| Crystal | Symmetry | System | Functional | Vacancy-induced change in total magnetic moment [μ_B] |
|---|---|---|---|---|
| Cs6Ag3Ta2SbTe12 | No. 70 | neutral silver vacancy defect (v_Ag) | r2SCAN+rVV10 | 0.74 |
| HgSc2Hf2N3 | No. 194 | neutral nitrogen vacancy defect (v_N) | LDA | 0.00 |
| ScCoRu | P4122 | neutral Co vacancy | r2SCAN | -1.6 |
| KFeGe2SiO8 | No. 2 | neutral oxygen vacancy defect (v_O) | r2SCAN+U | 0.00 |
| Ba3Bi4O12 | No. 229 | neutral oxygen vacancy defect (v_O) | r2SCAN | 0.00 |
| Gd2Si2O7 | No. 14 | neutral oxygen vacancy defect (v_O) | r2SCAN | 0.00 |
| LiIn5Se4S4 | No. 216 | neutral indium vacancy defect (v_In) | r2SCAN+rVV10 | 1 |
| Pt8Ga | No. 139 | neutral platinum vacancy defect (v_Pt) | r2SCAN | 0.00 |